DFT results

PBEsol run on NbCo2Al [P4/mmm, no. 123], lattice parameters set to NbRu2Al values finished: net moment = 0.52 μB/atom; vs experiment: unstrained NbCo2Al (L2_1, Fm-3m): saturation moment per atom 0.338 μB
PBE run on VNb2C [P63/mmc, no. 194] (remark: not the ground state) finished: net moment = 0.37 μB/atom